Computed values

Task: estimate the mBEEF result for the (100) facet of PbClI [P4/nmm, no. 129] (film 11.8 angstroms in thickness) (remark: doubtful: it includes the strain energy of another functional's geometry).
Answer: surface energy γ 0.00 J/m²

Q: What does r2SCAN give for the (10-10) surface of Ti2InN [P63/mmc] (13.2 Å film)?
A: The surface energy γ is 2.28 J/m².

Task: estimate the optB86b-vdW result for the (100) facet of Sc2Cu2In [P4/mbm, no. 127] (film 14.3 angstroms in thickness) (remark: doubtful: it includes the strain energy of another functional's geometry).
Answer: surface energy γ 1.64 J/m²

Q: What does PET-MAD-S 1.6 (machine-learned potential) give for the (100) surface of FrRb4H5 [Immm] (8.5 Å film)?
A: The surface energy γ is 0.25 J/m².

Q: What does r2SCAN give for the (110) facet of TaCoCuAl [F-43m, no. 216] (film 4.2 angstroms in thickness)?
A: The surface energy γ is 2.19 J/m².

Task: estimate the HSEsol result for the (100) facet of NiIn3 [P4_2/mnm, no. 136] (film 10.1 angstroms in thickness) (remark: doubtful: it includes the strain energy of another functional's geometry).
Answer: surface energy γ 0.93 J/m²

Task: estimate the HSE06 result for the (001) facet of BaLa2SnO6 [P2_1/c, no. 14] (film 13.1 angstroms in thickness).
Answer: surface energy γ 1.19 J/m²

Task: estimate the PET-OMat-S (machine-learned potential) result for the (11-20) facet of TaMoSi2C4 [P3m1, no. 156] (film 6.3 angstroms in thickness).
Answer: surface energy γ 1.91 J/m²

Q: What does PBEsol+U+SOC give for the (11-20) facet of CaPuO4 [R-3m, no. 166] (film 3.8 angstroms in thickness) (remark: doubtful: it includes the strain energy of another functional's geometry)?
A: The surface energy γ is 0.72 J/m².

Q: What does r2SCAN give for the (110) facet of Ag3Al7 [C2/m, no. 12] (film 11.5 angstroms in thickness)?
A: The surface energy γ is 0.90 J/m².

Task: estimate the LDA result for the (100) surface of SnHgS2 [P-1] (7.5 Å film) (remark: doubtful: this method may have relaxed the cell to another structure than the given one).
Answer: surface energy γ 0.34 J/m²

Q: What does TM give for the (100) surface of MgIrGe [P4/nmm] (12.2 Å film) (remark: doubtful: it includes the strain energy of another functional's geometry)?
A: The surface energy γ is 1.66 J/m².